DFT results

* reaction HfH3Cl(g) → HfH3(g) + Cl(g): PBE0-D3(BJ)//ωB97X-D3(BJ) (remark: not checked against measurements) bond dissociation energy at 0 K 5.54 eV
* gaseous ReBr5, name: rhenium pentabromide: B2GP-PLYP-D3(BJ)//ωB97X-D3(BJ) (remark: not checked against measurements) adiabatic ionization energy 8.59 eV, vertical electron affinity 3.11 eV, adiabatic electron affinity 3.64 eV, anion vertical detachment energy 4.01 eV
* the Σ77 (8-23)[11-2] symmetric tilt grain boundary in CsCl-type RhAl: LAK + Landauer transport (remark: the same calculation in r2SCAN missed its lab check on pure metals' clean boundaries) specific resistance 3.05 fΩ m², mean electron reflection probability 56.6 %, Landauer conductance per area 0.1855 ×10¹⁵ S/m²
* β-Si3N4 (P63/m), B on Si's site next to O on N's site, in its lowest form at each charge: hybrid DFT (HSE06) (remark: not checked against measurements) lowest principal value of the elastic dipole (positive if it expands the crystal) (charge 0) -14.3 eV, middle principal value of the elastic dipole (positive if it expands the crystal) (charge 0) -8.9 eV, highest principal value of the elastic dipole (positive if it expands the crystal) (charge 0) 1.7 eV
* isolated Sc atom on a suspended pristine 1H-TaS2 monolayer: r²SCAN+rVV10 on rev-vdW-DF2 geometries (remark: this method missed its lab check; noisy, as this method makes the sheet falsely magnetic) binding energy (at its deepest site, against the free atom, positive if bound) 6.27 eV, energy relative to the free atom (at the transition state for passing through) -1.73 eV
* AlHCl2(ads) → AlCl2(ads) + H(ads) on Al3Sc(111) with mixed Al/Sc termination: rev-vdW-DF2 Al-H distance in the transition state (breaking bond) 1.93 Å, magnitude of the transition state's imaginary frequency (rigid slab) 121 cm-1, net Bader charge on the adsorbate in the transition state -1.14 e, zero-point correction to the forward barrier -0.07 eV
* breakup of the free negative ion POCl2⁻ into PCl2 and O⁻ fragments: ωB97M-V//ωB97X-D3(BJ) (remark: not checked against measurements) dissociation energy at 0 K 7.03 eV
* the gas-phase abstraction PtCl2(CO)2 + CH3 → PtCl(CO)2 + CH3Cl: ωB97M-V//ωB97X-D3(BJ) (remark: this method missed its lab check on activation energies; strong spin-orbit coupling is left out) activation enthalpy at 298 K (from separated reactants, doublet path) 52.3 kJ/mol